First-principles data

r²SCAN+rVV10 gives orthorhombic potassium lead chloride KPbCl3 [Cmcm] an electron effective mass along [100] of 0.39 m_e, an electron effective mass along c of 0.74 m_e and a b-axis electron effective mass of 2.4 m_e.